compound & case & functional & remark & ¹⁷O quadrupolar coupling constant C_Q [MHz] \\
\hline
non-crystalline In–Ga–Zn oxide with [In]:[Ga]:[Zn] = 1:1:4 & O atom (bonded to 1 Ga and 3 Zn; 3.16 Å from the defect) at an O vacancy (charge +2; the missing O was bonded to 2 Ga and 1 Zn; nearest metals Zn at 2.6 Å, Ga at 3.0 Å, Zn at 3.1 Å, Ga at 3.1 Å and In at 3.1 Å) & LAK on r2SCAN geometries & such values missed their lab check; a learned potential made the glass; includes a lasting rearrangement of the glass & -3.61 \\
non-crystalline In–Ga–Zn oxide with [In]:[Ga]:[Zn] = 2:2:1 & O atom (bonded to 4 In; 3.66 Å from the defect) at interstitial H (charge +1; as a hydroxyl; nearest metals Ga at 2.4 Å, In at 2.5 Å, Ga at 2.7 Å, Ga at 2.8 Å and In at 3.2 Å) & LAK on r2SCAN geometries & such values missed their lab check; a learned potential made the glass; the sign means little, as η is near 1 & -1.94 \\